Nb(110) with a terrace F coverage of 0.8 nm⁻², etch step *NbOF2 + *F → NbOF3(g) (the Nb is an adatom, and takes F from the terrace), lateral cell area of 1.23 nm² | r²SCAN+rVV10 (remark: the saddle may be that of another motion) | Nb-F distance at the transition state (a bond that the reaction forms): 2.30 Å | Nb-F distance at the transition state (a bond that the reaction breaks, shorter of two): 2.20 Å | Nb-F distance at the transition state (a bond that the reaction breaks, longer of two): 3.67 Å | lower bound on the transition state's imaginary frequency: 47 cm-1